Calculated properties

the gas-phase ligand exchange Ru(EtCp)(dmpd) + AlCl3 → Ru(dmpd)Cl + Al(EtCp)Cl2, dmpd: 2,4-dimethylpentadienyl; r2SCAN-D4//ωB97X-D3(BJ) (remark: not checked against measurements); enthalpy of reaction at 298 K: 181.2 kJ mol⁻¹
gas-phase reaction Zr(N(CH3)2)4 + C6H5OH → Zr(OC6H5)(N(CH3)2)3 + HN(CH3)2, second reactant: a molecular model of a phenolic hydroxyl; surface modeled: an oxidised carbon mask, or a resist; PBE0-D3(BJ)//ωB97X-D3(BJ) (remark: not checked against measurements); enthalpy of reaction at 298 K: -78.3 kJ mol⁻¹
protolytic elimination of HCl from IrCl3 + HCOOH to form Ir(HCOO)Cl2 in the gas phase; PW6B95-D3(BJ)//ωB97X-D3(BJ) (remark: the same calculation in ωB97M-V missed its lab check on transition metals' reaction enthalpies; strong spin-orbit coupling is left out); enthalpy of reaction at 298 K: -20.9 kJ mol⁻¹
the gas-phase ligand exchange HfI4 + Zn(C2H5)2 → Hf(C2H5)I3 + Zn(C2H5)I; PBE0-D3(BJ)//ωB97X-D3(BJ) (remark: not checked against measurements); enthalpy of reaction at 298 K: -10.0 kJ mol⁻¹
gas-phase exchange reaction between SiH[N(CH3)2]3 and BH3 to form SiH2[N(CH3)2]2 + BH2N(CH3)2; PBE0-D3(BJ)//ωB97X-D3(BJ) (remark: not checked against measurements); enthalpy of reaction at 298 K: -101.3 kJ mol⁻¹
the gas-phase reaction Hf(CH3)2Cp2 + Si(CH3)(OSiH3)3 → Hf(CH3)3Cp + Si(OSiH3)3(cyclo[CHCHCHCHCH]), second reactant: a molecular model of a methyl; surface modeled: a low-k organosilicate; PBE0-D3(BJ)//ωB97X-D3(BJ) (remark: not checked against measurements); enthalpy of reaction at 298 K: 177.1 kJ mol⁻¹
the gas-phase protolysis Ti(NH2)I3 + NH3 → Ti(NH2)2I2 + HI; r2SCAN-D4//ωB97X-D3(BJ) (remark: the same calculation in ωB97M-V missed its lab check on transition metals' reaction enthalpies); enthalpy of reaction at 298 K: 59.3 kJ mol⁻¹
protolytic elimination of HCl from MoCl4 + H2O2 to form Mo(OOH)Cl3 in the gas phase; CCSD(T)//ωB97X-D3(BJ) (remark: the same calculation in ωB97M-V missed its lab check on transition metals' reaction enthalpies); enthalpy of reaction at 298 K: -8.9 kJ mol⁻¹
the gas-phase silylation Ti(N(CH3)2)2Cl2 + Si2H6 → Ti(N(CH3)2)(SiH3)Cl2 + SiH3N(CH3)2; PW6B95-D3(BJ)//ωB97X-D3(BJ) (remark: not checked against measurements); enthalpy of reaction at 298 K: 66.2 kJ mol⁻¹
gas-phase abstraction Sc(Me-amd)3 + CH3 → Sc(CH3NC(CH2)NCH3)(Me-amd)2 + CH4, Me-amd: N,N'-dimethylacetamidinate; PW6B95-D3(BJ)//ωB97X-D3(BJ) (remark: the same calculation in ωB97M-V missed its lab check on transition metals' reaction enthalpies); enthalpy of reaction at 298 K: -40.3 kJ mol⁻¹
Br + Ta(CH3)3Cl2 → HBr + Ta(CH2)(CH3)2Cl2 (abstraction, gas phase); r2SCAN-D4//ωB97X-D3(BJ) (remark: the same calculation in ωB97M-V missed its lab check on transition metals' reaction enthalpies); enthalpy of reaction at 298 K: 22.2 kJ mol⁻¹
gas-phase oxidative addition Ir(EtCp)(CO) + H2O → IrH(EtCp)(OH)(CO); PBE0-D3(BJ)//ωB97X-D3(BJ) (remark: the same calculation in ωB97M-V missed its lab check on transition metals' reaction enthalpies; strong spin-orbit coupling is left out); enthalpy of reaction at 298 K: -131.2 kJ mol⁻¹